Calculations on the (11-20) surface of rhombohedral GaAlSbAs (R3m) (film 6.3 angstroms in thickness) with PBEsol yield a surface energy of 0.7 J/m2. With MACE-MPA-0 (machine-learned potential), we obtain for the (010) surface of monoclinic Ti5Nb (Cm) (film 7.1 angstroms in thickness) a surface energy of 1.9 J/m2. With PBE, we obtain for the (11-20) surface of rhombohedral InGaS3 (R3c) (film 9.5 angstroms in thickness) (remark: doubtful: it includes the strain energy of another functional's geometry) a surface energy of 0.3 J/m2. With PBEsol, we obtain for the (010) surface of orthorhombic CdAs (Pbca) (film 7.8 angstroms in thickness) a surface energy of 0.5 J/m2.